According to r2SCAN+U, MnFeO4 (Cmmm, no. 65) has a density of 4.98 g/cc and an electronic DOS g(EF) of 0.31 per eV per atom.
At the DFT-r2SCAN level, La12Ni2Sn3 (I4/mmm, no. 139) shows a density of 6.63 g/cc, an energy relative to competing phases of 59 meV per atom, a cohesive energy per atom of 4.31 eV per atom and an electronic DOS g(EF) of 0.95 per eV per atom.
According to DFT-PBE, Mn4B3C (Pm) has a density of 6.71 g/cc, an energy relative to competing phases of 119 meV per atom, a cohesive energy per atom of 5.55 eV per atom and an electronic DOS g(EF) of 0.38 per eV per atom.
According to r2SCAN+rVV10, magnesium indium telluride (MgIn2Te4) (R-3m, no. 166) has a density of 5.34 g/cc, an energy relative to competing phases of 9 meV per atom and a cohesive energy per atom of 3.04 eV per atom. In the lab, MgIn2Te4 (β-Cu2HgI4 type, I-42m) shows a density of 5.39 g/cm³.